When O_i in a-In-Zn-O (In:Zn = 5:1) (at a site where it rests at charge 0 as a peroxide ion, with O bonded to In at 2.19 Å, In at 2.26 Å, In at 2.37 Å, and O bonded to In at 2.18 Å, Zn at 2.20 Å, In at 2.23 Å) is calculated with hybrid DFT (HSE06) (remark: a learned potential made the glass; not checked against measurements, and a related check on crystals missed; the RPA puts such levels lower in energy; one site in one model), the E_c − ε(0/2-) is 0.51 eV.

We ran optB88-vdW//rev-vdW-DF2 on the reaction SiBrCH3* → CH3* + SiBr* on Si-terminated TaSi2(10-12) (remark: the same calculation in rev-vdW-DF2 missed its lab check; a lower path, on which other bonds change too, may exist) and found that its reaction barrier measured from the adsorbed reactant is 1.34 eV.

When wurtzite Al0.75Sc0.25N containing 8.33 at.% boron relative to total cations ((0001) film, equibiaxial strain -1%, one SQS realization, cell contents Al32Sc12B4N48) is calculated with DFT (r2SCAN) (remark: the same calculation in r2SCAN+rVV10 missed its lab check), the optical dielectric constant normal to the c-axis is 4.86 and the ε_∞ parallel to c is 5.06.

When a single gas-phase pair of neutral V and Tc atoms (lowest state found, referenced to the free atoms) is calculated with scalar-relativistic CCSD(T) (remark: not checked against measurements; less sure, as one determinant describes the pair poorly), the two-body interaction energy at 1.2 Å separation is 28.17 eV, the two-body interaction energy at 1.3 Å separation is 13.27 eV, the two-body interaction energy at 1.4 Å separation is 4.623 eV, the two-body interaction energy at 1.5 Å separation is -0.152 eV and the two-body interaction energy at 1.6 Å separation is -2.461 eV.